crystal & symmetry & system & theory & remark & result \\
\hline
amorphous oxide of Ga and Zn in the atomic ratio 5:1 & - & O atom (bonded to 3 Ga; 3.74 Å from the defect) at interstitial H (charge -1; as H on metal; nearest metals Ga at 1.6 Å, Ga at 2.7 Å, Ga at 3.2 Å, Ga at 3.2 Å and Zn at 3.4 Å) & HSE06 on r2SCAN geometries & such values missed their lab check; a learned potential made the glass; usually not the lowest form at this charge; includes a lasting rearrangement of the glass & NQCC C_Q for ¹⁷O 5.39 MHz \\
hydroxylated ($\bar{1}$11) surface of monoclinic HfO$_{2}$ (2.3 terminal OH/nm², 2.3 bridging OH/nm², 2.3 H$_{2}$O/nm²) & - & surface Hf atom (bonded to 6 O, and to Cl of the adsorbate; 2.0 Å below the adsorbate-free surface's top heavy atom) beside intact adsorbed HfCl4, coverage 0.76 per nm² & PBEsol ΔSCF on r2SCAN+rVV10 geometries & its lab check passed, but had no case like this; its calibration, in a metal, may not carry over; a bond of the surface opens; less sure for a transition metal in a compound & Hf 4f7/2 BE (vs. E$_{vac}$ of the adsorbate-free surface, one-point calibration to experiment) 20.81 eV \\
amorphous oxide of In and Ga in the atomic ratio 1:2 & - & O atom (bonded to 1 In and 2 Ga at 1.85 to 2.16 Å) (the lower in coupling of 2 such), defect-free, quenched sample 6 & HSE06 on r2SCAN geometries & such values missed their lab check; a learned potential made the glass & NQCC C_Q for ¹⁷O 3.38 MHz \\
h-BN & P63/mmc & C on B's site next to C on N's site, at the measured lattice, charge -1, spin 1/2, about C2v symmetry, nucleus: B with 2 N at 1.46 to 1.47 Å and 1 C at 1.48 Å, 2.51 Å from the atom with the most spin, mean of 2 alike & r2SCAN on HSE06 geometries & in a test radical the isotropic part was over 25% off the all-electron value & isotropic component of the boron-11 hyperfine interaction 10.5 MHz; axial part b of the boron-11 hyperfine tensor (where A∥ = a + 2b) 4.33 MHz \\
SiO$_{2}$ on the polar planes of SiC (4H polytype) & - & Si vacancy (charge +2; 1.4 Å into the 4H-SiC from the interface at the C face (000-1) of 4H-SiC; nearest its centre are C at 0.5 Å, C at 1.6 Å and C at 1.6 Å) in a stack & PBEsol on HSE06 geometries & atoms' shifts narrowly missed their lab check; one small model of the interface; atoms move off their sites & change in Si 2p binding energy on introducing the defect (initial-state model, single-atom value, highest among 3 kinds of site 3.0 Å from the defect centre) 1.20 eV; O 1s ΔBE due to the defect (initial state, single atom, r = 3.0 Å from the defect centre) 1.27 eV; initial-state contribution to the defect-induced Si 2p binding-energy shift ΔE$_{B}$, averaged over 2 atoms 3.1 Å from the defect center (algebraically lower of 2 distinct shifts at that distance) 1.04 eV; defect-induced ΔE$_{B}$(Si 2p) (initial state, one atom 3.1 Å from the defect center, higher of 2 distinct values there) 1.09 eV; Si 2p ΔBE due to the defect (initial state, single atom, r = 3.2 Å from the defect centre) 1.92 eV; Si 2p ΔBE due to the defect (initial state, single atom, r = 3.3 Å from the defect centre) 1.92 eV \\
monoclinic zirconium dioxide & - & defect pair of substitutional gallium on the zirconium site and substitutional silicon on the zirconium site, charge -1, atom: Si with 4 O at 1.65 to 1.68 Å, part of the defect & PBEsol ΔSCF on r2SCAN geometries & such values missed their lab check; the frozen core may make Si's shifts 10 to 20% too large & ΔE$_{B}$(Si 2p) relative to Si_Zr (q = 0) -0.54 eV \\
zinc-blende gallium(III) arsenide & - & defect pair of substitutional boron on the gallium site and substitutional tellurium on the arsenic site, charge +1, C3v symmetry, local vibrational mode: the 2nd highest of 2 & PBEsol at r2SCAN's lattice & - & harmonic vibrational frequency (64-site supercell, single k-point) 431 cm⁻¹ \\
non-crystalline In–Ga–Zn oxide with [In]:[Ga]:[Zn] = 3:2:1 & - & O atom (bonded to 1 In, 1 Ga and 2 Zn; 3.64 Å from the defect) at interstitial H (charge -1; as a hydroxyl; nearest metals Zn at 2.2 Å, Zn at 2.4 Å, Zn at 2.5 Å, In at 3.0 Å and In at 3.1 Å) & DFT (r2SCAN) & such values missed their lab check; a learned potential made the glass; the structure isn't a minimum in HSE06; it may ionize in a larger cell; metals trap two of the electrons, and in HSE06 such forms are almost never as stable as charge +1 & NQCC C_Q for ¹⁷O -2.50 MHz; electric-field-gradient (EFG) asymmetry η 0.40 \\